[transition-state theory on rev-vdW-DF2//r2SCAN+rVV10] monoclinic HfO2(-111) with hydroxyl coverages of 2.3 OH/nm² (terminal) and 2.3 OH/nm² (bridging), reaction O-AlMe(OiPr)* + H2O → O-Al(OH)(OiPr)* + CH4 (co-reactant's ligand exchange; following O-H* + AlMe2(OiPr) → O-AlMe(OiPr)* + CH4; the grafted Al is bonded to one O and one OH of the surface), surface supercell of 1.31 nm² (remark: r2SCAN+rVV10 missed its lab check on barriers; a higher saddle may lie on the way; the barrier may be largely the molecule's release from another site): base-10 logarithm of the per-site rate (s⁻¹, per free site) of barrier crossing from the gas at 1 Torr and 300 °C = -2.8, base-10 logarithm of the per-site rate (s⁻¹, per free site) of barrier crossing from the gas at 1 Torr and 400 °C = -2.2, common logarithm of the rate constant in s⁻¹ for the adsorbed reactant to cross the barrier at 100 °C = -9.5, common logarithm of the rate constant in s⁻¹ for the adsorbed reactant to cross the barrier at 200 °C = -4.9, common logarithm of the rate constant in s⁻¹ for the adsorbed reactant to cross the barrier at 300 °C = -1.8, common logarithm of the rate constant in s⁻¹ for the adsorbed reactant to cross the barrier at 400 °C = 0.3